NbRu2Zn (#225), constrained to the WRu2Zn lattice by MACE-MPA-0 (machine-learned potential) => bulk modulus 291 GPa
Ti2MoCo6Al3 (#123) by MACE-MPA-0 (machine-learned potential) => bulk modulus 185 GPa
WNbPt2 (#65) by GGA-PBEsol => bulk modulus 292 GPa
Ni3Au2Ga2 (#12), constrained to the Pd3Au2Ga2 lattice by r²SCAN => bulk modulus 64 GPa
ScPt5As (#123), constrained to the YPt5As lattice by r²SCAN => bulk modulus 159 GPa
Tl2MnSiTe4 (I-42m) by SevenNet-l3i5 (machine-learned potential) => bulk modulus 21 GPa
Al4B3Sb7 (Imm2) by r²SCAN => bulk modulus 69 GPa
VPtGe (#11) by HSE => bulk modulus 209 GPa
magnesium hexafluorostannate (MgSnF6) (#149) by PET-MAD-S 1.6 (machine-learned potential) => bulk modulus 54 GPa
Cd4BeSTe4 (#160) by GGA-PBEsol => bulk modulus 46 GPa
GeCO4 (#82) by GGA-PBEsol => bulk modulus 61 GPa
ScIrAl (#189) by PET-OMat-S (machine-learned potential) (remark: doubtful: it relaxed to a cell whose proportions differ from the given one's by over 8%) => bulk modulus 134 GPa